First-principles data

Calculations on AgMoCa2O6 (C2/m) with r²SCAN yield a mean Ca–neighbor distance (5 nearest neighbors) of 2.354 angstrom.
With r²SCAN, we obtain for Ca2HfBiO6 (C2/m) a mean Ca–neighbor distance (5 nearest neighbors) of 2.403 angstrom.